Ge3N2 in R3m by PBE -> density of states within about 0.2 eV of the Fermi level 0.252 states/eV per atom
AgNaF2 in R-3m by PBE+D3 -> formation energy -1.84 eV per atom
Sn2S2SeTe in P3m1, +3.38% shear strain between [11-20] and [1-100] by LDA+SOC -> density of states within about 0.2 eV of the Fermi level 0.243 states/eV per atom
Mo7Ir3 in P3m1 by MACE-MPA-0 (machine-learned potential) -> lowest optical phonon at the zone centre (negative if imaginary) -63.44 cm⁻¹
BeZnO2 in I-42d by PBE (remark: doubtful: it includes the strain energy of another functional's geometry) -> formation energy -2.01 eV per atom
Be5Pd in F-43m by LDA -> density of states within about 0.2 eV of the Fermi level 0.145 states/eV per atom
Pb2TiSiO6 in Fm-3m by HSE06 -> computed smallest direct gap 2.919 eV
B11 ZrAg in P4/nmm by LDA (remark: without LO-TO splitting) -> highest zone-center phonon frequency 218 cm⁻¹